Formula & Space group & Theory & Remark & Hole mass (harmonic mean over directions) [m_e] \\
\hline
BiAlS₃ & P2₁/m & r²SCAN & - & 0.511 \\
B₂CSe & I4̄2d & r²SCAN & - & 0.332 \\
Sr₂Bi₂O₂Te₃ & C2/m & r²SCAN & doubtful & 0.277 \\
ThTeF₂ & Pmmn & r²SCAN & doubtful & 0.463 \\